Computed values

Sr$_{3}$Mn$_{2}$O$_{7}$ (I4/mmm, tetragonal) / r²SCAN+U / magnetic moment 0.0 Bohr magnetons per atom
NbBi (Pmma, orthorhombic) / r²SCAN+rVV10 / stacking period per layer in the parent crystal 7.79 Å / shortest interatomic distance between layers 3.60 Å
Ga2TeS2 (I41md), interstitial Te / HSE06 (remark: further charges may be stable) / (2+/0) thermodynamic transition level above the valence band edge 0.51 eV / (2+/0) thermodynamic transition level below the conduction band edge 2.51 eV / (0/2-) thermodynamic transition level above the valence band edge 2.80 eV / (0/2-) thermodynamic transition level below the conduction band edge 0.22 eV
ordered Ba$_{0.25}$Sr$_{0.75}$O (Cmmm, orthorhombic), O vacancy, Wyck. 4h, x/a = 0.26, y/b = 0, z/c = 0.5 / r²SCAN with HSE06 band edges (remark: further charges may be stable) / unpaired electron count at charge +2 0.00 / unpaired electron count at charge +1 1 / unpaired electron count at charge 0 0.00
monoclinic Ba$_{2}$MgSi$_{2}$O$_{7}$(010) surface, top layer 2 Ba, then 2 O / r2SCAN / surface energy 0.8 J/m^2
Zr$_{6}$RhTe$_{2}$ (P$\bar{6}$2m, hexagonal), cobalt dissolved at low concentration / r2SCAN (remark: it replaces Rh; with a chemical potential of -2.0 eV for the replaced atom) / E$_{sol}$ relative to the pure solute element -0.90 eV
MoSe$_{2}$(0001) surface (P$\bar{6}$m2, hexagonal), top layer Se, then Mo, from the bulk band edges / r²SCAN+rVV10 / IP 5.4 eV
MnCrGeO$_{6}$(101) surface (P4$_{2}$nm, tetragonal), top layer O, then Cr, O, O and Mn, from the bulk band edges / r²SCAN+U / IP 7.8 eV